Relaxed structures from a DFT study of Mg on Si's site next to Ti on Si's site in SiC (P63mc); 4H polytype

They can include metastable forms, forms that only their symmetry keeps from distorting, and reference structures, such as a clean host or a free molecule. Many lattices were held, and may come from another functional. Learned potentials proposed many of the starting structures, and made any amorphous part.

A supercell with the defect (48 C, 1 Mg, 46 Si and 1 Ti atoms, charge -2), relaxed in r2SCAN:
96
Lattice="9.2337 5.3311 0 -9.2337 5.3311 0 0 5.3311 10.0772" pbc="T T T"
C 1.54 2.664 1.885
C -6.156 5.331 1.89
C -3.077 5.33 1.888
C 0 5.327 1.89
C 3.079 5.331 1.885
C -4.615 7.997 1.894
C -1.535 7.993 1.889
C 1.539 7.994 1.894
C 4.616 7.997 1.885
C 0.007 10.66 1.89
C 6.163 5.334 1.992
C -1.539 2.665 2.069
Si -0.015 1.787 2.53
Si -4.612 4.44 2.513
Si -1.538 4.421 2.533
Si 1.538 4.437 2.511
Si 4.62 4.445 2.527
Si -6.16 7.109 2.513
Si -3.074 7.102 2.516
Si 0.001 7.099 2.518
Si 3.085 7.108 2.512
Si 6.175 7.124 2.546
Si -1.53 9.775 2.53
Si 1.539 9.774 2.517
C 1.542 4.436 4.408
C -1.539 4.466 4.438
C -6.155 7.103 4.407
C -3.076 7.112 4.415
C 0.002 7.108 4.414
C 3.078 7.102 4.408
C 6.138 7.11 4.446
C -4.626 9.77 4.42
C -1.528 9.77 4.427
C 1.542 9.767 4.41
C 4.616 9.771 4.412
C 0.021 12.428 4.432
Si -3.082 5.334 5.046
Si 0.006 5.331 5.037
Si 3.076 5.328 5.041
Si -7.691 7.991 5.044
Si -4.622 7.997 5.031
Si 1.543 7.992 5.035
Si 4.612 7.994 5.045
Si 7.699 8 5.024
Si -3.08 10.667 5.039
Si 0.007 10.663 5.047
Si 3.075 10.659 5.033
Si -1.536 7.999 5.058
C 0.019 5.324 6.906
C -4.628 8 6.899
C -1.541 7.998 6.939
C 1.546 7.99 6.91
C 4.606 7.997 6.922
C -6.154 10.663 6.927
C -3.078 10.67 6.915
C 0 10.666 6.917
C 3.064 10.659 6.915
C 6.136 10.659 6.93
C -1.53 13.327 6.917
C 1.544 13.329 6.928
Si -1.525 6.203 7.547
Si 4.589 11.571 7.543
Si 1.539 6.223 7.56
Si -6.158 8.889 7.566
Si -3.104 8.899 7.573
Si 0.02 8.896 7.577
Si 3.075 8.887 7.563
Si 6.157 8.865 7.551
Si -1.538 11.546 7.556
Si -4.617 11.554 7.565
Si 1.531 11.553 7.566
Si 0.003 14.216 7.56
C -1.457 6.055 9.344
C 6.163 8.746 9.409
C -3.252 8.981 9.381
C 0.165 8.973 9.384
C 4.496 11.634 9.392
C 1.551 6.227 9.453
C -6.201 8.91 9.459
C 3.107 8.894 9.456
C -1.531 11.526 9.451
C -4.641 11.572 9.458
C 1.532 11.575 9.46
C 0.014 14.188 9.454
Ti 6.153 10.665 10.029
Si -4.643 8.043 10.05
Mg -1.545 8.012 10.055
Si 1.543 8.019 10.056
Si 0.015 10.642 10.059
Si -6.161 10.672 10.07
Si -3.1 10.653 10.055
Si 3.06 10.674 10.063
Si -4.618 13.322 10.073
Si -1.524 13.298 10.064
Si 1.538 13.327 10.075
Si 0.015 15.973 10.063

A supercell with the defect (48 C, 1 Mg, 46 Si and 1 Ti atoms, charge -2), relaxed in HSE06:
96
Lattice="9.2337 5.3311 0 -9.2337 5.3311 0 0 5.3311 10.0772" pbc="T T T"
C 1.54 2.664 1.886
C -6.155 5.331 1.89
C -3.077 5.33 1.888
C 0 5.327 1.89
C 3.079 5.331 1.885
C -4.616 7.997 1.894
C -1.535 7.993 1.889
C 1.54 7.994 1.894
C 4.616 7.997 1.886
C 0.007 10.66 1.891
C 6.163 5.334 1.989
C -1.539 2.665 2.074
Si -0.014 1.787 2.532
Si -4.612 4.44 2.513
Si -1.538 4.422 2.534
Si 1.537 4.437 2.511
Si 4.62 4.445 2.527
Si -6.16 7.109 2.513
Si -3.074 7.103 2.516
Si 0.001 7.099 2.518
Si 3.085 7.108 2.513
Si 6.174 7.124 2.549
Si -1.529 9.775 2.53
Si 1.539 9.773 2.517
C 1.542 4.436 4.409
C -1.539 4.467 4.438
C -6.155 7.102 4.407
C -3.076 7.112 4.414
C 0.002 7.108 4.414
C 3.078 7.102 4.408
C 6.137 7.11 4.447
C -4.626 9.77 4.42
C -1.528 9.77 4.427
C 1.542 9.767 4.411
C 4.616 9.771 4.411
C 0.022 12.427 4.433
Si -3.082 5.335 5.045
Si 0.006 5.331 5.036
Si 3.076 5.328 5.041
Si -7.691 7.991 5.044
Si -4.622 7.997 5.03
Si 1.543 7.991 5.034
Si 4.611 7.994 5.045
Si 7.699 8 5.022
Si -3.08 10.667 5.038
Si 0.007 10.663 5.047
Si 3.075 10.658 5.033
Si -1.536 7.998 5.056
C 0.019 5.324 6.906
C -4.628 8 6.898
C -1.541 7.998 6.939
C 1.546 7.99 6.91
C 4.606 7.997 6.923
C -6.154 10.663 6.927
C -3.078 10.67 6.915
C 0 10.666 6.917
C 3.064 10.659 6.915
C 6.135 10.659 6.928
C -1.53 13.328 6.917
C 1.544 13.329 6.928
Si -1.526 6.202 7.544
Si 6.157 8.866 7.549
Si 4.589 11.571 7.542
Si 1.539 6.223 7.56
Si -6.157 8.889 7.567
Si -3.104 8.899 7.571
Si 0.02 8.896 7.575
Si 3.074 8.887 7.564
Si -1.538 11.547 7.556
Si -4.616 11.554 7.565
Si 1.531 11.552 7.566
Si 0.003 14.216 7.56
C -1.461 6.049 9.344
C 6.163 8.751 9.411
C -3.255 8.984 9.38
C 0.166 8.974 9.383
C 4.5 11.632 9.394
C 1.55 6.227 9.453
C -6.202 8.91 9.459
C 3.107 8.894 9.456
C -1.531 11.527 9.451
C -4.641 11.573 9.458
C 1.532 11.576 9.46
C 0.015 14.187 9.455
Ti 6.156 10.665 10.027
Si -4.645 8.044 10.05
Mg -1.546 8.012 10.057
Si 1.544 8.019 10.056
Si 0.015 10.644 10.058
Si -6.16 10.672 10.07
Si -3.101 10.655 10.054
Si 3.059 10.674 10.062
Si -4.618 13.322 10.073
Si -1.524 13.298 10.064
Si 1.538 13.327 10.075
Si 0.017 15.971 10.063

A supercell with the defect (48 C, 1 Mg, 46 Si and 1 Ti atoms, charge -2), relaxed in PBEsol:
96
Lattice="9.2337 5.3311 0 -9.2337 5.3311 0 0 5.3311 10.0772" pbc="T T T"
Si 1.539 7.996 0
C 1.541 2.663 1.886
C -6.154 5.331 1.89
C -3.076 5.331 1.887
C 0 5.327 1.89
C 3.078 5.33 1.885
C -4.616 7.997 1.895
C -1.534 7.994 1.888
C 1.54 7.994 1.895
C 4.616 7.997 1.885
C 0.009 10.66 1.891
C 6.163 5.333 1.985
C -1.538 2.665 2.071
Si -0.011 1.786 2.531
Si -4.611 4.44 2.513
Si -1.538 4.425 2.533
Si 1.537 4.437 2.512
Si 4.619 4.445 2.525
Si -6.159 7.108 2.514
Si -3.074 7.104 2.516
Si 0.001 7.099 2.518
Si 3.085 7.107 2.513
Si 6.172 7.124 2.544
Si -1.528 9.775 2.528
Si 1.54 9.773 2.518
C 1.543 4.436 4.408
C -1.539 4.468 4.436
C -6.155 7.102 4.407
C -3.076 7.112 4.413
C 0.002 7.109 4.413
C 3.078 7.101 4.407
C 6.137 7.11 4.444
C -4.626 9.771 4.418
C -1.528 9.771 4.425
C 1.542 9.767 4.411
C 4.616 9.771 4.41
C 0.023 12.427 4.432
Si -3.082 5.335 5.043
Si 0.007 5.332 5.036
Si 3.077 5.328 5.042
Si -7.69 7.991 5.045
Si -4.621 7.998 5.03
Si 1.543 7.991 5.035
Si 4.611 7.994 5.046
Si 7.699 8 5.019
Si -3.08 10.667 5.036
Si 0.007 10.663 5.047
Si 3.075 10.659 5.033
Si -1.536 7.999 5.055
C 0.019 5.324 6.907
C -4.626 8 6.898
C -1.542 7.998 6.938
C 1.545 7.989 6.911
C 4.606 7.998 6.924
C -6.153 10.663 6.929
C -3.077 10.67 6.914
C -0.001 10.666 6.918
C 3.064 10.658 6.916
C 6.135 10.66 6.927
C -1.53 13.328 6.915
C 1.544 13.329 6.93
Si -1.528 6.202 7.543
Si 6.157 8.868 7.55
Si 4.591 11.57 7.542
Si 1.539 6.223 7.561
Si -6.156 8.888 7.568
Si -3.103 8.899 7.569
Si 0.018 8.894 7.574
Si 3.073 8.886 7.565
Si -1.538 11.548 7.556
Si -4.615 11.554 7.566
Si 1.531 11.552 7.568
Si 0.002 14.217 7.561
C -1.463 6.047 9.345
C 6.163 8.752 9.411
C -3.253 8.984 9.38
C 0.162 8.972 9.385
C 4.498 11.631 9.394
C 1.551 6.226 9.454
C -6.201 8.909 9.46
C 3.104 8.893 9.457
C -1.53 11.529 9.451
C -4.64 11.574 9.459
C 1.532 11.575 9.461
C 0.015 14.188 9.455
Ti 6.147 10.663 10.03
Si -4.643 8.041 10.053
Mg -1.549 8.008 10.057
Si 1.543 8.016 10.058
Si 4.615 7.994 10.075
Si 0.013 10.644 10.06
Si -6.158 10.672 10.071
Si -3.099 10.658 10.055
Si 3.059 10.671 10.064
Si -1.523 13.302 10.065
Si 0.018 15.97 10.066

A supercell with the defect (48 C, 1 Mg, 46 Si and 1 Ti atoms, charge -2), relaxed in RPBE:
96
Lattice="9.2337 5.3311 0 -9.2337 5.3311 0 0 5.3311 10.0772" pbc="T T T"
Si 1.538 7.996 -0.001
C 1.54 2.663 1.886
C -6.155 5.331 1.89
C -3.076 5.331 1.887
C -0.001 5.327 1.89
C 3.078 5.33 1.885
C -4.615 7.997 1.894
C -1.535 7.994 1.888
C 1.54 7.994 1.895
C 4.617 7.996 1.885
C 0.008 10.661 1.89
C 6.163 5.334 1.993
C -1.538 2.665 2.07
Si -0.012 1.786 2.531
Si -4.612 4.439 2.513
Si -1.538 4.424 2.533
Si 1.537 4.437 2.512
Si 4.619 4.445 2.527
Si -6.159 7.108 2.514
Si -3.074 7.103 2.516
Si 0.001 7.099 2.518
Si 3.085 7.107 2.513
Si 6.172 7.124 2.547
Si -1.528 9.774 2.53
Si 1.54 9.773 2.518
C 1.543 4.435 4.408
C -1.539 4.468 4.437
C -6.155 7.102 4.407
C -3.076 7.112 4.413
C 0.002 7.109 4.413
C 3.078 7.101 4.407
C 6.137 7.111 4.446
C -4.626 9.77 4.419
C -1.527 9.77 4.427
C 1.542 9.767 4.41
C 4.616 9.771 4.41
C 0.023 12.427 4.431
Si -3.082 5.335 5.044
Si 0.007 5.332 5.035
Si 3.076 5.328 5.042
Si -7.69 7.991 5.045
Si -4.621 7.997 5.029
Si 1.543 7.991 5.034
Si 4.611 7.994 5.045
Si 7.7 8 5.019
Si -3.08 10.667 5.037
Si 0.007 10.663 5.047
Si 3.075 10.658 5.033
Si -1.536 7.998 5.056
C 0.02 5.324 6.906
C -4.627 8 6.897
C -1.541 7.998 6.939
C 1.545 7.989 6.91
C 4.605 7.998 6.923
C -6.154 10.663 6.928
C -3.077 10.67 6.914
C -0.001 10.666 6.918
C 3.064 10.658 6.915
C 6.135 10.66 6.929
C -1.53 13.328 6.915
C 1.544 13.328 6.929
Si -1.526 6.203 7.543
Si 6.157 8.866 7.549
Si 4.589 11.571 7.542
Si 1.539 6.223 7.561
Si -6.156 8.888 7.568
Si -3.103 8.898 7.57
Si 0.019 8.895 7.575
Si 3.073 8.886 7.565
Si -1.538 11.548 7.556
Si -4.616 11.554 7.566
Si 1.531 11.552 7.567
Si 0.002 14.217 7.56
C -1.458 6.054 9.344
C 6.163 8.747 9.409
C -3.252 8.982 9.381
C 0.163 8.972 9.385
C 4.493 11.634 9.392
C 1.551 6.227 9.454
C -6.202 8.91 9.459
C 3.106 8.893 9.457
C -1.53 11.527 9.451
C -4.641 11.573 9.458
C 1.531 11.575 9.46
C 0.014 14.188 9.454
Ti 6.149 10.665 10.032
Si -4.644 8.042 10.052
Mg -1.547 8.011 10.057
Si 1.544 8.016 10.058
Si 0.013 10.643 10.06
Si -6.159 10.672 10.071
Si -3.099 10.656 10.055
Si 3.057 10.672 10.064
Si -4.618 13.324 10.074
Si -1.523 13.299 10.064
Si 0.018 15.971 10.065
